{"formula": "Zn₂PbSnS₄", "sg": "#10", "xc": "LDA", "remark": "doubtful: it includes the strain energy of another functional's geometry", "formation energy [eV per atom]": -0.53}
{"formula": "NaCaCdSb", "sg": "#216", "xc": "PET-OMAD-S (machine-learned potential)", "formation energy [eV per atom]": -0.49}
{"formula": "Ca₂PdSi", "sg": "#38", "xc": "HSE06", "remark": "doubtful: it includes the strain energy of another functional's geometry", "formation energy [eV per atom]": -0.66}
{"formula": "Tl₃SCl", "sg": "#12", "xc": "LDA", "remark": "doubtful: it includes the strain energy of another functional's geometry", "formation energy [eV per atom]": -0.55}
{"formula": "NaBiSSe", "sg": "#160", "xc": "MS2", "remark": "doubtful: it includes the strain energy of another functional's geometry", "formation energy [eV per atom]": -0.77}
{"formula": "Pb₂CdSnTe₄", "sg": "#166", "xc": "PBEsol", "formation energy [eV per atom]": -0.32}
{"formula": "PtZrF6", "sg": "R-3", "xc": "r2SCAN", "formation energy [eV per atom]": -2.66}
{"formula": "Zr₅Nb", "sg": "#12", "xc": "MACE-MPA-0 (machine-learned potential)", "formation energy [eV per atom]": 0.06}
{"formula": "CaGa₂TiO₆", "sg": "#146", "xc": "MACE-MPA-0 (machine-learned potential)", "formation energy [eV per atom]": -2.55}
{"formula": "Ag₂PbSeTe₂", "sg": "#36", "xc": "PET-OMat-S (machine-learned potential)", "formation energy [eV per atom]": -0.11}
{"formula": "TiVNi2Si4", "sg": "P4/mmm", "xc": "PBEsol", "formation energy [eV per atom]": -0.52}
{"formula": "CaLi₂SiSTe₃", "sg": "#8", "xc": "HSE06", "formation energy [eV per atom]": -1.04}
{"formula": "HfZrN", "sg": "#31", "xc": "MACE-MPA-0 (machine-learned potential)", "formation energy [eV per atom]": -1.28}
{"formula": "ordered Mg₀.₅Hg₀.₅S", "sg": "#12", "xc": "MACE-MPA-0 (machine-learned potential)", "formation energy [eV per atom]": -0.73}
{"formula": "Ba₂LaTaS₆", "sg": "#148", "xc": "r²SCAN+D3(BJ)", "formation energy [eV per atom]": -2.08}
{"formula": "K₂Li₄BiSb", "sg": "#25", "xc": "PET-MAD-S 1.6 (machine-learned potential)", "formation energy [eV per atom]": -0.65}
{"formula": "TaNbSi₃C₅", "sg": "#156", "xc": "r2SCAN", "formation energy [eV per atom]": -0.05}
{"formula": "Mg2Ti3Ag", "sg": "P4/mmm", "xc": "vdW-DF2", "remark": "doubtful: it includes the strain energy of another functional's geometry", "formation energy [eV per atom]": 0.23}
{"formula": "Hf₄PtPd", "sg": "#123", "xc": "HSE06", "formation energy [eV per atom]": -0.70}
{"formula": "TaW2ReP4", "sg": "C2", "xc": "HSE06", "remark": "doubtful: it includes the strain energy of another functional's geometry", "formation energy [eV per atom]": -0.55}
{"formula": "Ta₂Ga", "sg": "#194", "xc": "r2SCAN", "formation energy [eV per atom]": -0.15}
{"formula": "Ta₂W₃V₄", "sg": "#164", "xc": "LAK", "remark": "doubtful: it includes the strain energy of another functional's geometry", "formation energy [eV per atom]": -0.01}
{"formula": "Ba₂LaTaO₆", "sg": "#148", "xc": "MACE-MPA-0 (machine-learned potential)", "formation energy [eV per atom]": -3.25}
{"formula": "Sn₃Te₂I₂", "sg": "#12", "xc": "AM05", "remark": "doubtful: it includes the strain energy of another functional's geometry", "formation energy [eV per atom]": -0.39}
{"formula": "Ti₃InZn₂", "sg": "#123", "xc": "LDA", "formation energy [eV per atom]": -0.24}
{"formula": "Zr₂TiCu", "sg": "#131", "xc": "r²SCAN+SOC", "formation energy [eV per atom]": 0.04}
{"formula": "Hf2RuAl3", "sg": "R-3m", "xc": "r2SCAN", "formation energy [eV per atom]": -0.64}
{"formula": "MgZn₂SeTe₂", "sg": "#44", "xc": "PBEsol+D3(BJ)", "remark": "doubtful: it includes the strain energy of another functional's geometry", "formation energy [eV per atom]": -0.56}
{"formula": "K₃NaN₄Br₂", "sg": "#8", "xc": "r2SCAN", "formation energy [eV per atom]": -0.86}
{"formula": "BeAg2TiSe4", "sg": "I-42m", "xc": "PBEsol", "formation energy [eV per atom]": -0.51}
{"formula": "In₄Pd₄BiSb₃", "sg": "#215", "xc": "AM05", "formation energy [eV per atom]": -0.36}
{"formula": "KNCO", "sg": "#160", "xc": "PBEsol", "formation energy [eV per atom]": -1.02}